Calculated properties

otherwise uncovered silicon (001) surface with 2×1 periodicity, reaction PH* → P* + H* (decomposition of an adsorbed fragment; the group's H moves to a surface Si atom that is two bonds from its site) bridging the two atoms of one dimer (Si and Si), 2.36 nm² supercell / r²SCAN+rVV10 / ΔZPE‡ -0.09 eV
clean Si(001)-(2×1) surface, reaction C2H4(g) → C2H4* (addition to dangling bonds; one C atom bonds to each site) at the two atoms of one dimer (bare Ge and bare Ge), 2.36 nm² supercell / r²SCAN+rVV10 / zero-point energy correction to the activation energy from the adsorbed state -0.02 eV / ZPE(TS) − ZPE(separated reactants) 0.05 eV / change in zero-point energy on adsorption, before reaction 0.07 eV / zero-point vibrational energy (ZPVE) correction to the reaction energy of the product relative to the separated reactants 0.10 eV
α-cristobalite SiO2(101) with 4.9 single silanols per nm², reaction O-Hf(NEtMe)3* + H2Se → O-Hf(NEtMe)2(SeH)* + HNEtMe (co-reactant's ligand exchange; following O-H* + Hf(NEtMe)4 → O-Hf(NEtMe)3* + HNEtMe; the grafted Hf is bonded to one O and one OH of the surface), 1.63 nm² cell / r²SCAN+rVV10 / zero-point energy correction to the activation energy from the adsorbed state -0.03 eV / ZPE(TS) − ZPE(separated reactants) 0.03 eV / change in zero-point energy on adsorption, before reaction 0.06 eV
adatom-reconstructed clean Ge(111)-2×2, reaction AsH3(g) → AsH2* + H* (dissociative adsorption; AsH2 goes to the Ge adatom and H to the Ge rest atom) at an adatom and the nearest rest atom (bare Ge and bare Ge), 1.66 nm² supercell / r²SCAN+rVV10 / zero-point energy correction to the activation energy from the adsorbed state -0.07 eV / ZPE(TS) − ZPE(separated reactants) -0.05 eV / change in zero-point energy on adsorption, before reaction 0.02 eV / zero-point vibrational energy (ZPVE) correction to the reaction energy of the product relative to the separated reactants 0.05 eV